DFT results

At the r²SCAN level, La3AgSnS7 [P63] shows a bulk elastic modulus of 61 GPa.
According to r²SCAN, Ca3Cu2Ge4 [C2/m] has a mean atoms-in-molecules (AIM) basin volume for Ca of 14.4 Å³, a mean atoms-in-molecules (AIM) basin volume for Cu of 19.9 Å³ and a mean atoms-in-molecules (AIM) basin volume for Ge of 27.1 Å³.
At the r²SCAN level, Mg4ScY [F-43m] shows a plasma frequency of 3.80 eV, an rms Fermi velocity ⟨v_F²⟩^(1/2) of 3.70 ×10⁵ m/s, a ρ0λ product of 13.6 ×10⁻¹⁶ Ω m² and a spin polarization of the current of 13 %.
According to r²SCAN+rVV10 shifted to the HSE06 gap, Sr2SiSe4 [Ama2] has a static refractive index n(0) of 2.29, an electronic contribution to the dielectric constant of 5.23, a RI at 589 nm of 2.39, a long-wavelength birefringence of 0.046, a 589 nm birefringence of 0.052 and a νd of 16.
According to r²SCAN, Ru2Th [Fd-3m] (remark: metallic, and in good metals electrons carry most of the heat) has a K/μ of 15.1, a vl of 3.87 km s⁻¹, a S-wave velocity VS of 0.96 km s⁻¹, an average sound velocity of 1.09 km s⁻¹, a TD of 123 K and a κL,min of 0.46 W/m-K.
According to r²SCAN+rVV10, KLiS4W [P21/m] has a ΔHf of -1.02 eV per atom.
According to r²SCAN, Ca3In3Ni2 [C2/m] has a resistivity × MFP, worst axis of 26.0 ×10⁻¹⁶ Ω m².
At the r²SCAN+rVV10 level, Br6KNa2Tl3 [C2/m] shows a band center ε_4p − E_VBM of occupied Br states of -1.66 eV.